a single Ag adatom at an A step (with a square microfacet) of Ni(111) | transition-state theory on RPBE (remark: the same calculation in r2SCAN+rVV10 missed its lab check on barriers; only a scale, as the barrier is under 3 kT) | terrace diffusion hop rate per path at 25 °C 2.1e+11 s⁻¹ | terrace diffusion hop rate per path at 100 °C 2.8e+11 s⁻¹ | terrace diffusion hop rate per path at 250 °C 4.1e+11 s⁻¹ | terrace diffusion hop rate per path at 400 °C 5e+11 s⁻¹
a single Ir adatom at an A step (with a square microfacet) of fcc Co(111) | transition-state theory on r2SCAN+rVV10 with RPBE's prefactor (remark: this method missed its lab check on barriers; only a scale, as the barrier is under 3 kT) | terrace diffusion hop rate per path at 25 °C 4e+11 s⁻¹ | terrace diffusion hop rate per path at 100 °C 5.4e+11 s⁻¹ | terrace diffusion hop rate per path at 250 °C 7.8e+11 s⁻¹ | terrace diffusion hop rate per path at 400 °C 9.4e+11 s⁻¹
single Zr atom adsorbed at the B step edge (triangular microfacet) of Zn(0001) | transition-state theory on RPBE (remark: the same calculation in r2SCAN+rVV10 missed its lab check on barriers; probably depends on the cell's size; the prefactor is assumed, and may be tenfold off) | terrace diffusion hop rate per path at 25 °C 0.023 s⁻¹ | terrace diffusion hop rate per path at 100 °C 23 s⁻¹ | terrace diffusion hop rate per path at 250 °C 65000 s⁻¹ | terrace diffusion hop rate per path at 400 °C 5.7e+06 s⁻¹
single In atom adsorbed at the B step edge (triangular microfacet) of Cu(111) | transition-state theory on RPBE with r2SCAN+rVV10's prefactor (remark: the same calculation in r2SCAN+rVV10 missed its lab check on barriers; only a scale, as the barrier is under 3 kT) | terrace diffusion hop rate per path at 25 °C 3.1e+11 s⁻¹ | terrace diffusion hop rate per path at 100 °C 3.9e+11 s⁻¹ | terrace diffusion hop rate per path at 250 °C 4.9e+11 s⁻¹ | terrace diffusion hop rate per path at 400 °C 5.6e+11 s⁻¹